Calculated properties

We ran PBE on neutral Va_Ba in Ba2NaAgCu2O4 (space group #2) (supercell size: 30 atoms, reference: pure elements) and found that its formation energy is 4.91 eV.
When AuAgSn2 (space group #164) is calculated with PET-MAD-S 1.6 (machine-learned potential), the formation energy is -0.04 eV/atom.
We ran PBE on a (1 1 1)-oriented surface of AgSn2 (space group #225) (11.8 Å thick film) (remark: doubtful) and found that its density of states within about 0.2 eV of the Fermi level is 0.489 states/eV per atom.
We ran LDA on TiCo (space group #221) and found that its magnetic moment is 0.00 μB/atom.
When a sheet of MoCrO5S (space group #6) (1L nanosheet) is calculated with HSEsol (remark: doubtful), the computed smallest direct gap is 2.400 eV.
When Cl_O (6-fold site) in Sr2ZrTiO6 (space group #87) (site fraction 1/24) is calculated with PBEsol, the lattice constant a is 5.610 Å, the lattice constant c is 8.322 Å, the mean distance from the doped site to its 2 nearest neighbours is 2.395 Å and the change in volume per atom is 2.930 %.
We ran PBEsol+D3 on neutral Va_Sb (site 1 of 2) in Bi2Sb2STe5 (space group #8) (simulation box of 30 atoms) and found that its computed widest gap near the Fermi level is 0.350 eV and its computed gap between filled and empty levels is 0.000 eV.
When the (11-20) surface of beta-NaS (space group P63/mmc) (11.3 Å film) is calculated with PBEsol, the electron affinity is 3.04 eV.
When neutral Va_Te (site 1 of 2) in Sc4Se3Te3 (space group #1) (supercell size: 30 atoms, reference: pure elements) is calculated with PBEsol, the formation energy is 1.83 eV.
We ran PW91 on MgZnO2 (space group #123) and found that its bulk modulus is 162 GPa.
When a sheet of Al6TeSe3S2 is calculated with PBE (remark: doubtful), the ionization potential is 5.84 eV.
When a (001) film of TiO2 (titanium dioxide) (approx. thickness 14 Å, S instead of the outermost O) is calculated with LDA, the electron affinity is 5.49 eV.